Simulation summary

BiInCl$_6$ (P312, No. 149) was studied in vdW-DF-cx, where its lowest optical phonon frequency at Γ (imaginary shown as negative) equals 30.15 cm⁻¹. SbAsBi$_6$ (R3m, No. 160) was studied in DFT (PBEsol), where its lowest optical phonon frequency at Γ (imaginary shown as negative) equals 25.23 cm⁻¹. ZnAuY$_2$Si$_2$ (P-6m2, No. 187) was studied in HSE06 hybrid DFT, where its lowest optical phonon frequency at Γ (imaginary shown as negative) equals 77.29 cm⁻¹. MgCd3S3Se (P3m1) (at 2 GPa) was studied in DFT-LDA, where its lowest optical phonon frequency at Γ (imaginary shown as negative) equals 29.23 cm⁻¹. Sn$_2$NiRuNb$_2$ (I-42d, No. 122) was studied in PET-OMat-S (machine-learned potential), where its lowest optical phonon frequency at Γ (imaginary shown as negative) equals 85.42 cm⁻¹. TiZr$_2$S$_3$H$_3$I$_3$ (Cm, No. 8) was studied in r2SCAN+D3(BJ), where its lowest optical phonon frequency at Γ (imaginary shown as negative) equals 102.3 cm⁻¹. Within DFT (PBEsol), Zn$_8$Mg (I4/mmm, No. 139) is found to have a lowest optical phonon frequency at Γ (imaginary shown as negative) of 65.92 cm⁻¹. Within PET-OMAD-S (machine-learned potential), TiIn (Pmma) is found to have a lowest optical phonon frequency at Γ (imaginary shown as negative) of 52.47 cm⁻¹. Within r2SCAN meta-GGA, Al$_2$CaB$_2$O$_7$ (R32, No. 155) (external pressure of 4 GPa) is found to have a lowest optical phonon frequency at Γ (imaginary shown as negative) of -56.97 cm⁻¹, a mean electronic dielectric constant ε$_∞$ of 2.413, a directionally averaged long-wavelength refractive index of 1.553 and a birefringence (n$_e$ − n$_o$) of -0.069. Within PET-OMAD-S+D3(BJ) (machine-learned potential), epsilon-InSe (P-6m2, No. 187) is found to have a lowest optical phonon frequency at Γ (imaginary shown as negative) of 24.01 cm⁻¹. CoTaGe (P4/nmm, No. 129) (-0.75% uniaxial strain parallel to [001]) was studied in DFT (PBEsol), where its lowest optical phonon frequency at Γ (imaginary shown as negative) equals 94.11 cm⁻¹. Within HSE06 hybrid DFT, CuGeAs2 (I-42d) is found to have a lowest optical phonon frequency at Γ (imaginary shown as negative) of 70.63 cm⁻¹. Within vdW-DF3-opt1, Ca$_2$SrSSe$_2$ (Immm, No. 71) (-3.6% biaxial strain parallel to (001)) is found to have a lowest optical phonon frequency at Γ (imaginary shown as negative) of 108.7 cm⁻¹. Within HSE06 hybrid DFT, GeO$_2$ (Pna2$_1$, No. 33) is found to have a lowest optical phonon frequency at Γ (imaginary shown as negative) of 88.16 cm⁻¹. Within PET-OMat-S+D3(BJ) (machine-learned potential), AlWO$_4$ (C2/m, No. 12) (+1% biaxial strain parallel to (010)) (remark: doubtful) is found to have a lowest optical phonon frequency at Γ (imaginary shown as negative) of 152.8 cm⁻¹. WLaF$_6$ (Fm-3m, No. 225) (same cell size and shape as ScWF$_6$) was studied in SevenNet-0 (machine-learned potential), where its lowest optical phonon frequency at Γ (imaginary shown as negative) equals -194.9 cm⁻¹.